At the r2SCAN meta-GGA level, La₂IrPt₃Al₄ (P4̄m2) shows a plasma energy ħω_p of 3.9 eV, a root mean square electron velocity on the Fermi surface of 0.41 ×10⁶ m/s, a N(EF) for both spins of 0.67 per eV per atom, an electron-phonon coupling strength of 0.67, an electron-phonon coupling parameter for transport of 0.70 and a phonon energy ħω where cumulative λtr(ω) reaches λtr/2 of 10 meV.
According to r2SCAN meta-GGA, BaPd₂P₄ (I4/mmm) has an a-axis plasma energy of 3.1 eV and a plasma energy along the c axis of 2.6 eV.
According to PBEsol + SOC, ThPtIn (P6̄2m) has a plasma energy ħω_p of 2.6 eV, a root mean square electron velocity on the Fermi surface of 0.35 ×10⁶ m/s, an Allen–Dynes logarithmically averaged phonon energy of 8.5 meV, a root-mean-square phonon energy ħω_2 weighted by electron–phonon coupling of 10 meV, an EPC constant λ × second moment of the phonon energy ⟨ω²⟩ of 39 meV² and a median phonon energy weighted by α²F(ω)/ω of 9.1 meV.
At the r2SCAN meta-GGA level, NdTl (Pm3̄m) shows a plasma energy ħω_p of 3.5 eV, a root mean square electron velocity on the Fermi surface of 0.46 ×10⁶ m/s, a N(EF) for both spins of 0.67 per eV per atom, an electron-phonon coupling strength of 0.28, an electron-phonon coupling parameter for transport of 0.42 and a phonon energy ħω where cumulative λtr(ω) reaches λtr/2 of 6.4 meV.
According to r2SCAN meta-GGA, ScNi4As2 (P42/mnm) has an a-axis plasma energy of 2.4 eV and a plasma energy along the c axis of 3.8 eV.
At the PBEsol + SOC level, YScPt₂Ga₂ (P3̄m1) shows an a-axis plasma energy of 4.5 eV and a plasma energy along the c axis of 5.2 eV.
According to PBEsol + SOC, Hf₃Rh₂In₃ (P6̄2m) has a plasma energy ħω_p of 3.5 eV, a root mean square electron velocity on the Fermi surface of 0.46 ×10⁶ m/s, an Allen–Dynes logarithmically averaged phonon energy of 12 meV, a root-mean-square phonon energy ħω_2 weighted by electron–phonon coupling of 14 meV, an EPC constant λ × second moment of the phonon energy ⟨ω²⟩ of 67 meV² and a median phonon energy weighted by α²F(ω)/ω of 12 meV.
According to PBEsol + SOC, Hf₆Al₂N (Fm3̄m) has a plasma energy ħω_p of 2.1 eV, a root mean square electron velocity on the Fermi surface of 0.20 ×10⁶ m/s, an Allen–Dynes logarithmically averaged phonon energy of 13 meV, a root-mean-square phonon energy ħω_2 weighted by electron–phonon coupling of 19 meV, an EPC constant λ × second moment of the phonon energy ⟨ω²⟩ of 260 meV² and a median phonon energy weighted by α²F(ω)/ω of 12 meV.